{"formula": "ordered WSi0.5Ge0.5", "sg": "Pmmm, No. 47", "xc": "PET-OMAD-S (machine-learned potential)", "G_VRH [GPa]": 69.13, "Hill-averaged Young's modulus [GPa]": 187.2, "Poisson's ratio (Hill)": 0.354, "polycrystalline longitudinal sound velocity [km/s]": 4.831, "S-wave velocity of the polycrystalline material [km/s]": 2.295, "elastic Debye temperature θD [K]": 312.9}